Calculated properties

Formula	System	Functional	Remark	Infrared intensity (per cell, summed over both in-plane directions) [km/mol]
α-cristobalite SiO2(101) with a single-silanol density of 4.9 nm⁻²	band of the torsion of OH bonded to Si (one mode per cell) at the reacting site after the step O-H* + SiPh(OMe)3 → O-SiPh(OMe)2* + MeOH, cell covering 1.6 square nanometres	GGA-PBEsol	not checked against measurements; another conformer than in r2SCAN+rVV10; the product may have lower forms; rough, from few k-points	12